Calculated properties

Compound	Symmetry	System	Method	Remark	Result
aluminium nitride (AlN)	-	magnesium–hafnium defect pair (Mg_Al–Hf_Al), charge -1, spin 1/2, about Cs symmetry, nucleus: N with 3 Al at 1.87 to 1.89 Å and 1 Hf at 2.12 Å, 2.12 Å from the atom with the most spin	DD-PBE0 on HSE06 geometries	rough, as it's sensitive to the k-mesh	isotropic ¹⁴N hyperfine coupling a 5.96 MHz; axial ¹⁴N hyperfine coupling b (A∥ = a + 2b) 1.28 MHz
gallium mononitride (GaN)	-	zinc–cadmium defect pair (Zn_Ga–Cd_Ga), charge -1, spin 1/2, about C1 symmetry, nucleus: N with 2 Ga at 1.91 to 1.92 Å, 1 Zn at 2.01 Å and 1 Cd at 2.22 Å, with the most spin	r2SCAN on HSE06 geometries	in a test radical the isotropic part was over 25% off the all-electron value	isotropic ¹⁴N hyperfine coupling a 33.8 MHz; axial ¹⁴N hyperfine coupling b (A∥ = a + 2b) 23.8 MHz
β-Si3N4	P63/m	Ge on Si's site next to Si on N's site, charge +2, spin 1/2, on the N site with 3 Si at a mean 1.74 Å, about Cs symmetry, nucleus: N with 3 Si at 1.72 to 1.74 Å, 3.99 Å from the atom with the most spin, mean of 2 alike	PBEsol on HSE06 geometries	-	isotropic ¹⁴N hyperfine coupling a 1.83 MHz; axial ¹⁴N hyperfine coupling b (A∥ = a + 2b) 0.71 MHz; quadrupole coupling eQVzz/h of ¹⁴N -2.09 MHz; net spin on the atom (in its Voronoi cell) 0.012 electrons
h-boron nitride	-	vacancy–beryllium defect pair (Va_B–Be_B), at the measured lattice, charge -1, spin 1/2, about C1 symmetry, nucleus: N with 1 B at 1.44 Å, 1 N at 1.59 Å and 1 Be at 1.75 Å, 2.66 Å from the atom with the most spin	DD-PBE0 on HSE06 geometries	-	isotropic ¹⁴N hyperfine coupling a 15.4 MHz; axial ¹⁴N hyperfine coupling b (A∥ = a + 2b) 1.99 MHz; quadrupole coupling eQVzz/h of ¹⁴N 7.02 MHz; net spin on the atom (in its Voronoi cell) 0.036 electrons